Calculated properties

We ran PBEsol on SiZrCN (P4/mmm) and found that its E_form is -0.46 eV per atom.

When La5In3 (P6_3/mcm, #193) is calculated with PBE+D3(BJ) (remark: doubtful: it relaxed to a cell whose proportions differ from the given one's by over 8%), the frequency of the lowest Γ-point optical mode (negative values denote imaginary frequencies) is -95.01 cm^-1.